{"formula": "zinc blende AlN with In on 16.7% of the cation sites", "case": "stress-free, one quasi-random Al40In8N48 cell", "xc": "r2SCAN meta-GGA", "remark": "not checked against measurements", "lattice parameter a [Å]": 4.470}
{"formula": "t-HfO2 (100) slab in vacuum (P42/nmc, 8 cation layers)", "case": "indices for (a, b, c) = (3.6, 3.6, 5.2) Å, 3 HCl(ads) per 37 Å² on each side", "xc": "r2SCAN+rVV10", "remark": "not checked against measurements", "layer-resolved ECoN averaged over both slab faces, cation layer 1 from the surface": 6.4, "layer-resolved ECoN averaged over both slab faces, cation layer 2 from the surface": 7.1, "layer-resolved ECoN averaged over both slab faces, cation layer 3 from the surface": 6.8, "layer-resolved ECoN averaged over both slab faces, cation layer 4 from the surface": 6.8}